DFT results

Crystal & Space group & Method & Remark & Mean electronic dielectric constant ε_∞ & Polarization-averaged long-wavelength refractive index \\
\hline
AsP3O4F4 & P1 & r2SCAN+D3(BJ) & doubtful: it relaxed to a cell whose proportions differ from the given one's by over 8% & 2.687 & 1.639 \\